DFT results

cubic ZrOS by PBE → K0 132 GPa